DFT results

We ran DFT (r2SCAN) on interstitial O in amorphous Ga-Zn oxide (Ga:Zn = 2:1) (at a site where it rests at charge 0 as a peroxide ion, with O bonded to Ga at 1.89 Å, Ga at 2.00 Å, Zn at 2.45 Å, and O bonded to Zn at 1.97 Å, Ga at 2.07 Å) (remark: a learned potential made the glass; not checked against measurements, and a related check on crystals missed; a single hole may be bound too weakly; one site in one model) and found that its transition level below conduction band (0/-1) is 1.12 eV and its transition level above valence band (0/-1) is 0.92 eV.
When H interstitial in amorphous In-Sn-O (In:Sn = 5:1) (structure 4, 155 atoms per cell) is calculated with HISS (remark: a learned potential made the glass; not checked against measurements), the transition level below conduction band (+1/-1, between each charge's most stable site, counting only the hydride at -1) is -0.99 eV and the transition level below conduction band (+1/-1, between each charge's most stable site) is -0.53 eV.
When F_O in amorphous In-Zn oxide (In:Zn = 2:1) (O site, originally CN = 4 with r(Zn–O) = 1.89, 1.98 Å and r(In–O) = 2.15, 2.18 Å) is calculated with DFT (r2SCAN) (remark: a learned potential made the glass; not checked against measurements; one site in one model; one of its charges may have a lower form; includes a lasting rearrangement of the glass; in a larger cell the conduction band may take its electrons), the transition level below conduction band (+1/-1) is -1.60 eV.
We ran hybrid DFT (HSE06) on interstitial Ru in 3R-MoS2 (R3m) (remark: a lower state may be missing; less sure for a partly filled d or f shell; a charge may not be stable; this method missed its lab check) and found that its transition level below conduction band (0/-1) is 0.18 eV.
We ran DFT (r2SCAN) on H at an interstitial site in amorphous In-Ga-Sn oxide (In:Ga:Sn = 4:1:1 at. ratio) (structure 4, 155 atoms per cell) (remark: a learned potential made the glass; not checked against measurements; the RPA puts such levels lower in energy) and found that its transition level below conduction band (+1/-1, between each charge's most stable site, counting only the hydride at -1) is -1.41 eV and its transition level below conduction band (+1/-1, between each charge's most stable site) is -1.26 eV.
When a molybdenum-for-hafnium substitution (Mo(Hf)) in monoclinic HfO2 is calculated with DD-RSH-CAM (remark: less sure for a partly filled d or f shell; a charge may not be stable), the transition level below conduction band (-1/-4) is 0.26 eV.
When a ruthenium-for-barium substitution (Ru(Ba)) in tetragonal BaTiO3 (P4mm) is calculated with DD-RSH-CAM (remark: the perfect host is probably unstable at 0 K; less sure for a partly filled d or f shell; a charge may not be stable), the transition level below conduction band (-1/-2) is 0.13 eV.
When the F_O defect in a-In-Ga-Zn-O with a cation ratio of In:Ga:Zn = 3:1:2 (O site with Zn, Ga, Zn, In neighbours at 1.94, 1.95, 2.06, 2.24 Å in the undoped host) is calculated with HSE06 (relaxed in HSE06) (remark: a learned potential made the glass; not checked against measurements; one site in one model; one of its charges may have a lower form; may include the glass's own relaxation; includes a lasting rearrangement of the glass), the transition level below conduction band (+1/-1) is -1.80 eV.
We ran HSE06 (relaxed in HSE06) on O at an interstitial site in amorphous In-Ga-Zn oxide (In:Ga:Zn = 1:1:4 at. ratio) (site hosting a peroxo group at defect charge 0, one O having Zn and In neighbors at 2.00 and 2.20 Å respectively, its partner two Zn at 1.97 and 1.99 Å) (remark: a learned potential made the glass; not checked against measurements, and a related check on crystals missed; one site in one model; includes a lasting rearrangement of the glass; a lower form of another sort isn't counted) and found that its transition level below conduction band (0/-1) is 0.64 eV, its transition level below conduction band (-1/-2) is 1.31 eV, its transition level above valence band (0/-1) is 1.79 eV and its transition level above valence band (-1/-2) is 1.12 eV.
When interstitial O in amorphous In-Ga oxide (In:Ga = 1:1) (at a site where it rests at charge 0 as a peroxide ion, with O bonded to Ga at 1.89 Å, In at 2.21 Å, and O bonded to In at 2.15 Å, Ga at 2.27 Å, In at 2.37 Å) is calculated with HSE06 (relaxed in HSE06) (remark: a learned potential made the glass; not checked against measurements, and a related check on crystals missed; the RPA puts such levels lower in energy; one site in one model), the transition level below conduction band (0/-2) is 1.25 eV.
When a bismuth-for-silicon substitution (Bi(Si)) in GeSi3 (P-4m2) (ordered alloy, Wyckoff position 2g with 2 Si and 2 Ge neighbors at an average distance of 2.38 Å) is calculated with DD-RSH-CAM (remark: spin-orbit coupling matters here, and is left out; a less sure level; may be too deep; this method missed its lab check), the transition level below conduction band (+1/0) is 0.14 eV.
We ran HSE06 (relaxed in HSE06) on the Cl_O defect in a-In-Ga-Zn-O with a cation ratio of In:Ga:Zn = 5:1:6 (O site, original bond lengths 1.87 Å (Ga) and 2.02, 2.10, 2.14 Å (Zn)) (remark: a learned potential made the glass; not checked against measurements; one site in one model; one of its charges may have a lower form; may include the glass's own relaxation; includes a lasting rearrangement of the glass) and found that its transition level below conduction band (+1/-1) is -1.03 eV.